First-principles data

| Formula | System | Functional | Remark | Energy of the transition state less that on the clean surface, both relative to the gas [eV] |
|---|---|---|---|---|
| reaction Ni(iPr-amd)2* → Ni(iPr-amd)* + iPr-amd* on Al/Ni-terminated NiAl(110) precovered with 3.0 C2H5 per nm² | 1.64 nm² cell, iPr-amd: N,N'-diisopropylacetamidinate | r²SCAN+rVV10//rev-vdW-DF2 | the same calculation in rev-vdW-DF2 missed its lab check on clean surfaces' barriers; the surface itself rearranges; the clean surface was searched harder than the layer; DFT didn't follow the whole path; it binds differently on the clean surface | 1.54 |
| reaction Ti(N(CH3)2)2Cl2* → Ti(N(CH3)2)2Cl* + Cl* on Si-terminated C54-TiSi2(111) precovered with 5.1 I per nm² | simulation cell of 1.36 nm² in the surface plane | r²SCAN+rVV10//rev-vdW-DF2 | the same calculation in rev-vdW-DF2 missed its lab check on clean surfaces' barriers; the barrier may be too high, as the path starts above the reactants' lowest state; the layer rearranges into a higher form than its reference, and a lower one may exist; it binds differently on the clean surface | 0.60 |
| reaction AlH3(N(CH3)3)* → AlH2(N(CH3)3)* + H* on Al/Rh-terminated RhAl(110) precovered with 11.9 F per nm² | simulation cell of 1.01 nm² in the surface plane | RPBE//rev-vdW-DF2 | the layer has a lower arrangement that the search missed; the saddle has no imaginary mode on a rigid slab; the surface itself rearranges; counts from the reactant's rearranged layer; may include a further rebuilding of the surface; the saddle is mainly another motion than the bond's breaking; the clean surface's value is doubtful | -0.64 |
| reaction H2* → 2 H* on Mo(110) precovered with 1.7 PhMe per nm² | simulation cell of 1.75 nm² in the surface plane | rev-vdW-DF2 | this method missed its lab check on clean surfaces' barriers; the search may have missed a lower arrangement of the layer; the clean surface's cell may differ in width | 0.02 |
| elementary step *H₂ → 2 *H on Ir(211) in the presence of 2.2 adsorbed EtCp per nm² | simulation cell of 1.82 nm² in the surface plane | optB88-vdW//rev-vdW-DF2 | the same calculation in rev-vdW-DF2 missed its lab check on clean surfaces' barriers; the saddle is mainly another motion than the bond's breaking; the clean surface's cell may differ in width; the clean surface's value is doubtful | -0.04 |
| reaction SiH4* → SiH3* + H* on Si-terminated PtSi(011) (axes b < a < c) precovered with 3.8 CH3 per nm² | simulation cell of 1.58 nm² in the surface plane | RPBE//rev-vdW-DF2 | it binds differently on the clean surface | 0.26 |
| MoO₂Cl(ads) → MoOCl(ads) + O(ads) on Si-terminated Mo₃Si(110) at an O precoverage of 8.9 nm⁻² | simulation cell of 1.35 nm² in the surface plane | optB88-vdW//rev-vdW-DF2 | the same calculation in rev-vdW-DF2 missed its lab check on clean surfaces' barriers; the layer has a lower arrangement that the search missed; the barrier may be far too high, as the path may not begin at the reactant's lowest pose; the surface itself rearranges; the layer rearranges into a higher form than its reference, and a lower one may exist; the clean surface was searched harder than the layer | -0.30 |
| bond-breaking step HCOOH* → COOH* + hydrogen adatom on ruthenium (10-15) with a preadsorbed CO density of 8.9 nm⁻² | simulation cell of 1.35 nm² in the surface plane | r²SCAN+rVV10//rev-vdW-DF2 | the same calculation in rev-vdW-DF2 missed its lab check on clean surfaces' barriers; the barrier may be too high, as the path starts above the reactants' lowest state; the layer rearranges into a higher form than its reference, and a lower one may exist; the search may have missed a lower arrangement of the layer; the clean surface's value is doubtful | 0.61 |
| the reaction Rh(MeCp)(chd)* → Rh(cyclo[CH2CHCHCHCHCH])(MeCp)* + H* on Rh(211) precovered with 11.2 H per nm² | 1.78 nm² cell, chd: 1,3-cyclohexadiene | optB88-vdW//rev-vdW-DF2 | the same calculation in rev-vdW-DF2 missed its lab check on clean surfaces' barriers; the barrier may be too low, as DFT didn't follow the whole path; DFT didn't follow the whole path; the clean surface's value is doubtful; it binds differently on the clean surface | 1.07 |
| TaBr* dissociation to Ta* + Br* on Si-terminated TaSi₂(10-12) at a preadsorbed Cl density of 3.9 nm⁻² | simulation cell of 1.53 nm² in the surface plane | r²SCAN+rVV10//rev-vdW-DF2 | the same calculation in rev-vdW-DF2 missed its lab check on clean surfaces' barriers; only an estimate, as no saddle converged | 0.80 |
| reaction AlH3(N(CH3)3)* → AlH3* + N(CH3)3* on Al/Sc-terminated Al3Sc(111) precovered with 2.5 acac per nm² | 2.03 nm² cell, acac: acetylacetonate | r²SCAN+rVV10//rev-vdW-DF2 | the same calculation in rev-vdW-DF2 missed its lab check on clean surfaces' barriers; the barrier may be too high, as the path starts above the reactants' lowest state; the clean surface's cell may differ in width | 1.39 |
| the reaction SiH3Cl* → SiH2Cl* + H* on Co/Si-terminated CoSi(100) precovered with 8.5 Cl per nm² | 1.17 nm² cell | rev-vdW-DF2 | this method missed its lab check on clean surfaces' barriers; the surface itself rearranges; it binds differently on the clean surface | 1.80 |
| reaction Ti(N(CH3)2)2Cl2* → Ti(N(CH3)2)2Cl* + Cl* on Al-terminated γ-TiAl(110) precovered with 7.3 CH3 per nm² | simulation cell of 1.37 nm² in the surface plane | rev-vdW-DF2 | this method missed its lab check on clean surfaces' barriers; the barrier may be far too high, as the path may not begin at the reactant's lowest pose; the surface itself rearranges; counts from the reactant's rearranged layer; it binds differently on the clean surface | 1.98 |
| the reaction WF6* → WF5* + F* on Si-terminated tetragonal WSi2(112) precovered with 14.5 Si per nm² | 1.24 nm² cell | r²SCAN+rVV10//rev-vdW-DF2 | the same calculation in rev-vdW-DF2 missed its lab check on clean surfaces' barriers; the search may have missed a lower arrangement of the layer; the saddle is mainly another motion than the bond's breaking; it binds differently on the clean surface; the clean surface's value is doubtful; the top lies below the separated reactants or products | 0.81 |
| the reaction SiH3CH3* → SiH2CH3* + H* on Ni/Si-terminated NiSi(111) precovered with 0.6 iPr-dad per nm² | 1.54 nm² cell, iPr-dad: 1,4-diisopropyl-1,4-diazabutadiene | rev-vdW-DF2 | this method missed its lab check on clean surfaces' barriers; the saddle is mainly another motion than the bond's breaking; the clean surface's cell may differ in width; it binds differently on the clean surface | 0.03 |
| splitting of Ni(CO)₄* into Ni(CO)₃* and CO* on the silicon-terminated (111) face of NiSi₂ already carrying 5.2 adsorbed iodine atoms per square nanometer | simulation cell of 1.15 nm² in the surface plane | RPBE//rev-vdW-DF2 | only an estimate, as no saddle converged; it binds differently on the clean surface | 1.42 |
| adsorbed AlH(CH₃)₂ splitting into adsorbed AlH(CH₃) and adsorbed CH₃ on the Al-terminated (110) facet of Al₃Ta, precovered with 8.6 CH₃ nm⁻² | simulation cell of 1.4 nm² in the surface plane | RPBE//rev-vdW-DF2 | the layer has a lower arrangement that the search missed; the surface itself rearranges; the layer rearranges into a higher form than its reference, and a lower one may exist; only an estimate, as no saddle converged; a reactant or product has no intact minimum; it binds differently on the clean surface | 2.27 |
| SiH₃CH₃* → SiH₂CH₃* + H* step on IrSi(011) with Si termination, axes b < a < c, and 5.1 F per nm² preadsorbed | simulation cell of 1.57 nm² in the surface plane | RPBE//rev-vdW-DF2 | the clean surface's value is doubtful | -0.01 |
| the reaction Si3H8* + Br* → SiH3SiH2SiH2* + HBr* on Si-terminated tetragonal MoSi2(112) precovered with 6.5 Br per nm² | 1.24 nm² cell | rev-vdW-DF2 | this method missed its lab check on clean surfaces' barriers; the layer has a lower arrangement that the search missed; the barrier may be too high, as the path starts above the reactants' lowest state; the surface itself rearranges; the layer rearranges into a higher form than its reference, and a lower one may exist | 1.70 |
| Si₃H₈(ads) → SiH₃SiH₂SiH₂(ads) + H(ads) on Ni-terminated δ-Ni₂Si(100) (axes b < a < c), Si-precovered at 13.4 nm⁻² | simulation cell of 1.05 nm² in the surface plane | r²SCAN+rVV10//rev-vdW-DF2 | the same calculation in rev-vdW-DF2 missed its lab check on clean surfaces' barriers; the surface itself rearranges; it binds differently on the clean surface | 3.67 |
| the reaction Al(CH3)2Cl* → Al(CH3)Cl* + CH3* on Al-terminated RuAl(100) precovered with 3.1 (Cp) per nm² | 1.61 nm² cell | rev-vdW-DF2 | this method missed its lab check on clean surfaces' barriers; the saddle has no imaginary mode on a rigid slab; it binds differently on the clean surface; the clean surface's cell may differ in width | 1.27 |